First-principles data

Formula & Case & Theory & Volume per cation site [Å³] & C/a ratio \\
\hline
layered hexagonal (held flat) AlN with Y on 33.3% of the cation sites & stress-free, one quasi-random Al32Y16N48 cell & r²SCAN+rVV10 & 24.44 & 1.293 \\